Simulation summary

Q: What does rev-vdW-DF2 give for TiMoS2Te2 [P3m1, No. 156]?
A: The lattice parameter a is 3.430 Å and the c-axis lattice parameter is 13.06 Å.

Task: estimate the r2SCAN+rVV10 result for the Rh(311) surface (slab thickness = 11.4 Å) (remark: doubtful: it includes the strain energy of another functional's geometry).
Answer: surface energy 3.1 J/m2

Task: estimate the r2SCAN result for the SrCu4As2(10-10) surface [R-3m, No. 166] (slab thickness = 6.1 Å).
Answer: N(E) within ~0.2 eV of E_F 0.339 states/eV per atom

Q: What does rSCAN give for neutral interstitial Li (Li_i) in TaSiC2 [P63mc, No. 186] (32-atom supercell)?
A: The N(E) within ~0.4 eV of E_F is 0.327 states/eV per atom.